Pt7Pb (Fm-3m) by GFN1-xTB (tight binding) => lowest optical phonon at the zone centre (negative if imaginary) 59.97 cm⁻¹
Lu4ScTl5 (P4/mmm) by PET-OMat-S (machine-learned potential) (remark: doubtful: it relaxed to a cell whose proportions differ from the given one's by over 8%) => lowest optical phonon at the zone centre (negative if imaginary) 24.86 cm⁻¹
SrCo2SiGe (I4mm) by GGA-PBEsol => lowest optical phonon at the zone centre (negative if imaginary) 152.8 cm⁻¹
AuPbSb (F-43m) by PET-OMat-S (machine-learned potential) => lowest optical phonon at the zone centre (negative if imaginary) 57.00 cm⁻¹
BaSb2O6 (P-31m) by GGA-PBEsol => lowest optical phonon at the zone centre (negative if imaginary) 90.95 cm⁻¹, mean electronic relative permittivity 3.488, long-wavelength refractive index (mean over directions) 1.867, birefringence (extraordinary less ordinary index) -0.145
InScZnO4 (R3m) by MACE-MPA-0+D3(BJ) (machine-learned potential) => lowest optical phonon at the zone centre (negative if imaginary) 76.86 cm⁻¹
TlVF8 (Amm2) by PET-MAD-S 1.6 (machine-learned potential) => lowest optical phonon at the zone centre (negative if imaginary) 37.90 cm⁻¹
TiAu2Ag6 (C2/m) by MACE-MPA-0 (machine-learned potential) => lowest optical phonon at the zone centre (negative if imaginary) 61.77 cm⁻¹
Na2PbHfSe4 (P2/m) by GGA-PBEsol => lowest optical phonon at the zone centre (negative if imaginary) 42.03 cm⁻¹
C2H4N2S2 (P2_1/c), pressure: 1 GPa by r2SCAN+D3(BJ) => lowest optical phonon at the zone centre (negative if imaginary) 68.89 cm⁻¹
ordered Si0.5Ge0.5 (P-6m2) by r²SCAN => lowest optical phonon at the zone centre (negative if imaginary) 65.32 cm⁻¹
Cu4In3Sn2Sb (P3m1) by SevenNet-l3i5 (machine-learned potential) => lowest optical phonon at the zone centre (negative if imaginary) 35.03 cm⁻¹
Al4BAs4Sb (R3m) by PET-MAD-S 1.6 (machine-learned potential) => lowest optical phonon at the zone centre (negative if imaginary) 46.22 cm⁻¹
TaCr5 (Cmmm) by GGA-PBEsol => lowest optical phonon at the zone centre (negative if imaginary) 149.8 cm⁻¹
Cu4Sc4Se7S (Imm2) by PET-MAD-S 1.6 (machine-learned potential) => lowest optical phonon at the zone centre (negative if imaginary) 20.88 cm⁻¹
C23H11F5O2S2 (P-1), pressure: 1.5 GPa by PET-OMat-S+D3(BJ) (machine-learned potential) => lowest optical phonon at the zone centre (negative if imaginary) -56.33 cm⁻¹
ReRu3Co2 (Amm2) by SevenNet-l3i5 (machine-learned potential) => lowest optical phonon at the zone centre (negative if imaginary) 65.59 cm⁻¹
NaCuBrI (P3m1), constrained to the AgCuBrI lattice by PET-OMat-S (machine-learned potential) => lowest optical phonon at the zone centre (negative if imaginary) 22.25 cm⁻¹
PdIn3 (Pmmn) by PET-OMat-S (machine-learned potential) => lowest optical phonon at the zone centre (negative if imaginary) -44.08 cm⁻¹
CuCo5 (Cmmm) by MACE-MPA-0 (machine-learned potential) => lowest optical phonon at the zone centre (negative if imaginary) 145.5 cm⁻¹
IrAgNi2Al4 (R-3m) by GGA-PBEsol => lowest optical phonon at the zone centre (negative if imaginary) 70.42 cm⁻¹
CoNiAl (I4mm) by MACE-MPA-0 (machine-learned potential) => lowest optical phonon at the zone centre (negative if imaginary) 179.4 cm⁻¹
Pb3SnSSe3 (Cm) by MACE-MPA-0 (machine-learned potential) => lowest optical phonon at the zone centre (negative if imaginary) 15.88 cm⁻¹
RhCu (I4_1/amd) by MACE-MPA-0 (machine-learned potential) => lowest optical phonon at the zone centre (negative if imaginary) 132.7 cm⁻¹
Zr2Ga3 (Cmcm) by GGA-PBEsol => lowest optical phonon at the zone centre (negative if imaginary) 39.88 cm⁻¹
Ru2Ni2Cu2AlGa (P4mm) by PET-OMat-S (machine-learned potential) => lowest optical phonon at the zone centre (negative if imaginary) 88.37 cm⁻¹
Cd6S3SeTe2 (Cm) by PET-MAD-S 1.6 (machine-learned potential) => lowest optical phonon at the zone centre (negative if imaginary) 23.73 cm⁻¹
Ta2ZrTiSi4 (Pm) by PET-OMAD-S (machine-learned potential) => lowest optical phonon at the zone centre (negative if imaginary) 115.1 cm⁻¹
PdCo2Sn4 (C2/m) by HSE => lowest optical phonon at the zone centre (negative if imaginary) 94.28 cm⁻¹
RuCoPbO6 (P312) by PET-OMat-S (machine-learned potential) => lowest optical phonon at the zone centre (negative if imaginary) 84.69 cm⁻¹
Ni4Ge (P-1) by PET-OMat-S (machine-learned potential) => lowest optical phonon at the zone centre (negative if imaginary) 109.7 cm⁻¹
AuPd4 (Immm) by EAM (force field) => lowest optical phonon at the zone centre (negative if imaginary) 59.18 cm⁻¹